Formula; Space group; System; Functional; Remark; Result
c-indium sesquioxide; -; C interstitial defect, defect charge +4, concentration 1e20 cm⁻³, carrier-phonon scattering not included; PBEsol (partly with r2SCAN force constants) + T-matrix and Boltzmann transport; "the same calculation in r2SCAN missed its lab check on dopants that give free carriers; the defect's scattering is probably a little low"; "mean phonon-defect scattering rate (0.5 THz) 0.42 ns⁻¹; mean phonon-defect scattering rate (1 THz) 8.1 ns⁻¹; mean phonon-defect scattering rate (1.5 THz) 59 ns⁻¹; mean phonon-defect scattering rate (2 THz) 170 ns⁻¹; mean phonon-defect scattering rate (3 THz) 160 ns⁻¹; mean phonon-defect scattering rate (4 THz) 150 ns⁻¹"
wurtzite indium(III) nitride; -; W replacing In, defect charge +3, concentration 1e20 cm⁻³, carrier-phonon scattering not included; HSE06 (partly with r2SCAN force constants) + T-matrix and Boltzmann transport; "the same calculation in r2SCAN missed its lab check on dopants that give free carriers; the defect's scattering is probably a little low; from a small supercell, whose images affect the defect strongly"; "mean phonon-defect scattering rate (0.5 THz) 0.025 ns⁻¹; mean phonon-defect scattering rate (1 THz) 0.45 ns⁻¹; mean phonon-defect scattering rate (1.5 THz) 2.8 ns⁻¹; mean phonon-defect scattering rate (2 THz) 11 ns⁻¹; mean phonon-defect scattering rate (3 THz) 68 ns⁻¹; mean phonon-defect scattering rate (4 THz) 73 ns⁻¹"
IGZO (ZnInGaO4); No. 160; Ta replacing In, ordered approximant, net defect charge +2 e, 1×10²⁶ defects/m³, e-ph scattering omitted; r2SCAN + T-matrix and Boltzmann transport; "this method missed its lab check on dopants that give free carriers; the defect's scattering is probably a little low; the real, disordered material conducts heat much less well"; mean phonon-defect scattering rate (2 THz) 39 ns⁻¹
zinc-blende BP; F-43m; interstitial N, charge -1, no free-carrier scattering, 1e20 defects/cm³; r2SCAN + T-matrix and Boltzmann transport; "this method missed its lab check on dopants that give free carriers; rough, as an atom is too loosely held to be harmonic"; "mean phonon-defect scattering rate (1.5 THz) 0.052 ns⁻¹; mean phonon-defect scattering rate (2 THz) 49 ns⁻¹; mean phonon-defect scattering rate (3 THz) 0.81 ns⁻¹; mean phonon-defect scattering rate (4 THz) 2.3 ns⁻¹; mean phonon-defect scattering rate (6 THz) 52 ns⁻¹; mean phonon-defect scattering rate (8 THz) 80 ns⁻¹"
β-trisilicon tetranitride; -; Na interstitial defect, defect charge +1, concentration 1e20 cm⁻³, carrier-phonon scattering not included; PBEsol (partly with r2SCAN force constants) + T-matrix and Boltzmann transport; "the same calculation in r2SCAN missed its lab check on dopants that give free carriers; the defect's scattering is probably a little low; this method makes the pure crystal's conductivity far too high; rough, as an atom is too loosely held to be harmonic"; "mean phonon-defect scattering rate (2 THz) 1.3 ns⁻¹; mean phonon-defect scattering rate (3 THz) 13 ns⁻¹; mean phonon-defect scattering rate (4 THz) 8.9 ns⁻¹; mean phonon-defect scattering rate (6 THz) 27 ns⁻¹; mean phonon-defect scattering rate (8 THz) 90 ns⁻¹; mean phonon-defect scattering rate (12 THz) 36 ns⁻¹"
rutile GeO2; P42/mnm; W on Ge's site, charge +2, no free-carrier scattering, 1e20 defects/cm³; HSE06 (partly with r2SCAN force constants) + T-matrix and Boltzmann transport; "the same calculation in r2SCAN missed its lab check on dopants that give free carriers; the defect's scattering is probably a little low"; "mean phonon-defect scattering rate (1.5 THz) 23 ns⁻¹; mean phonon-defect scattering rate (2 THz) 13 ns⁻¹; mean phonon-defect scattering rate (3 THz) 37 ns⁻¹; mean phonon-defect scattering rate (4 THz) 140 ns⁻¹; mean phonon-defect scattering rate (6 THz) 91 ns⁻¹; mean phonon-defect scattering rate (8 THz) 86 ns⁻¹"
zincblende gallium(III) antimonide; -; Cu interstitial defect, defect charge +1, concentration 1e20 cm⁻³, carrier-phonon scattering not included; r2SCAN + T-matrix and Boltzmann transport; "this method missed its lab check on dopants that give free carriers; the defect's scattering is probably a little low"; "mean phonon-defect scattering rate (0.5 THz) 0.032 ns⁻¹; mean phonon-defect scattering rate (1 THz) 1.1 ns⁻¹; mean phonon-defect scattering rate (1.5 THz) 30 ns⁻¹; mean phonon-defect scattering rate (2 THz) 37 ns⁻¹; mean phonon-defect scattering rate (3 THz) 70 ns⁻¹"
zincblende carborundum; -; Cu replacing Si, 1 × 10^20 defects per cm^3, each with charge -1 and 2 unpaired electrons, no phonon scattering by free carriers; PBEsol (partly with r2SCAN force constants) + T-matrix and Boltzmann transport; "the same calculation in r2SCAN missed its lab check on dopants that give free carriers; the defect's scattering is probably a little low; leaves out scattering by the defect's spin or reorientation; rough, as its electronic state depends on the k-points; sensitive to a small gap between the defect's levels"; "mean phonon-defect scattering rate (2 THz) 91 ns⁻¹; mean phonon-defect scattering rate (3 THz) 820 ns⁻¹; mean phonon-defect scattering rate (4 THz) 170 ns⁻¹; mean phonon-defect scattering rate (6 THz) 280 ns⁻¹; mean phonon-defect scattering rate (8 THz) 130 ns⁻¹; mean phonon-defect scattering rate (12 THz) 120 ns⁻¹"
α-germanium; -; substitutional Nb dopant, charge state +1, off-site Nb (interstitial–vacancy-like), free-carrier scattering neglected, defect concentration 1×10²⁰ cm⁻³; HSE06 (partly with r2SCAN force constants) + T-matrix and Boltzmann transport; "the same calculation in r2SCAN missed its lab check on dopants that give free carriers; rough, as its electronic state depends on the k-points; the force constants are rough"; "mean phonon-defect scattering rate (0.5 THz) 0.069 ns⁻¹; mean phonon-defect scattering rate (1 THz) 1.2 ns⁻¹; mean phonon-defect scattering rate (1.5 THz) 12 ns⁻¹; mean phonon-defect scattering rate (2 THz) 79 ns⁻¹; mean phonon-defect scattering rate (3 THz) 150 ns⁻¹; mean phonon-defect scattering rate (4 THz) 170 ns⁻¹"
zincblende aluminium phosphide; -; B replacing P, 1×10^20 uncharged defects per cm³, each with 2 unpaired electrons; PBEsol (partly with r2SCAN force constants) + T-matrix and Boltzmann transport; "the same calculation in r2SCAN missed its lab check; leaves out scattering by the defect's spin or reorientation; rough, as its electronic state depends on the k-points"; "mean phonon-defect scattering rate (1 THz) 1.3 ns⁻¹; mean phonon-defect scattering rate (1.5 THz) 12 ns⁻¹; mean phonon-defect scattering rate (2 THz) 94 ns⁻¹; mean phonon-defect scattering rate (3 THz) 100 ns⁻¹; mean phonon-defect scattering rate (4 THz) 87 ns⁻¹; mean phonon-defect scattering rate (6 THz) 79 ns⁻¹"
wurtzite beryllia; No. 186; C replacing Be, charge state -2, off-site C (interstitial–vacancy-like), free-carrier scattering neglected, defect concentration 1×10²⁰ cm⁻³; HSE06 (partly with r2SCAN force constants) + T-matrix and Boltzmann transport; "the same calculation in r2SCAN missed its lab check on dopants that give free carriers; the defect's scattering is probably a little low"; "mean phonon-defect scattering rate (3 THz) 5.2 ns⁻¹; mean phonon-defect scattering rate (4 THz) 29 ns⁻¹; mean phonon-defect scattering rate (6 THz) 240 ns⁻¹; mean phonon-defect scattering rate (8 THz) 220 ns⁻¹; mean phonon-defect scattering rate (12 THz) 200 ns⁻¹; mean phonon-defect scattering rate (16 THz) 200 ns⁻¹"
zincblende zinc(II) selenide; No. 216; F replacing Se, charge state +1, off-center F, free-carrier scattering neglected, defect concentration 1×10²⁰ cm⁻³; PBEsol (partly with r2SCAN force constants) + T-matrix and Boltzmann transport; "the same calculation in r2SCAN missed its lab check on dopants that give free carriers; the defect's scattering is probably a little low; rough, as a distortion around the defect is nearly unstable"; "mean phonon-defect scattering rate (0.5 THz) 0.71 ns⁻¹; mean phonon-defect scattering rate (1 THz) 38 ns⁻¹; mean phonon-defect scattering rate (1.5 THz) 74 ns⁻¹; mean phonon-defect scattering rate (2 THz) 60 ns⁻¹; mean phonon-defect scattering rate (3 THz) 65 ns⁻¹"
wurtzite gallium(III) nitride; No. 186; Na replacing Ga, 1 × 10^20 defects per cm^3, each with charge +1 and 3 unpaired electrons, no phonon scattering by free carriers; r2SCAN + T-matrix and Boltzmann transport; "this method missed its lab check on dopants that give free carriers; the defect's scattering is probably a little low; leaves out scattering by the defect's spin or reorientation; the change in the bonds probably reaches beyond the atoms calculated; sensitive to a small gap between the defect's levels"; "mean phonon-defect scattering rate (1 THz) 0.46 ns⁻¹; mean phonon-defect scattering rate (1.5 THz) 2.4 ns⁻¹; mean phonon-defect scattering rate (2 THz) 8.1 ns⁻¹; mean phonon-defect scattering rate (3 THz) 51 ns⁻¹; mean phonon-defect scattering rate (4 THz) 130 ns⁻¹; mean phonon-defect scattering rate (6 THz) 69 ns⁻¹"
m-hafnium dioxide; -; Cu replacing Hf, 1×10²⁰ defects per cm³ in the -2 charge state, 1 unpaired spin each, Cu displaced from the lattice site, without phonon-carrier scattering; PBEsol (partly with r2SCAN force constants) + T-matrix and Boltzmann transport; "the same calculation in r2SCAN missed its lab check on dopants that give free carriers; the defect's scattering is probably a little low; leaves out scattering by the defect's spin or reorientation; the host's anharmonic force constants fit less well than usual"; "mean phonon-defect scattering rate (1.5 THz) 11 ns⁻¹; mean phonon-defect scattering rate (2 THz) 36 ns⁻¹; mean phonon-defect scattering rate (3 THz) 78 ns⁻¹; mean phonon-defect scattering rate (4 THz) 84 ns⁻¹; mean phonon-defect scattering rate (6 THz) 92 ns⁻¹; mean phonon-defect scattering rate (8 THz) 110 ns⁻¹"
cubic indium(III) phosphide; No. 216; K replacing In, charge state -2, off-center K, free-carrier scattering neglected, defect concentration 1×10²⁰ cm⁻³; PBEsol (partly with r2SCAN force constants) + T-matrix and Boltzmann transport; "the same calculation in r2SCAN missed its lab check on dopants that give free carriers; the defect's scattering is probably a little low"; "mean phonon-defect scattering rate (0.5 THz) 0.41 ns⁻¹; mean phonon-defect scattering rate (1 THz) 18 ns⁻¹; mean phonon-defect scattering rate (1.5 THz) 110 ns⁻¹; mean phonon-defect scattering rate (2 THz) 76 ns⁻¹; mean phonon-defect scattering rate (3 THz) 180 ns⁻¹"